Calculated properties

DFT-PBEsol predicts that the band of the O-H stretch of weakly hydrogen-bonded OH bonded to Si (one mode per cell) at the reacting site after the step O-H* + Hf(MeCp)2Me(OMe) → O-Hf(MeCp)2Me* + MeOH on α-cristobalite SiO$_2$(101) surface with 4.9 single silanol groups per nm² (1.6 nm² surface cell) (remark: the product may have lower forms) has a mean bond length ⟨r⟩ of the stretching bonds of 0.981 angstrom.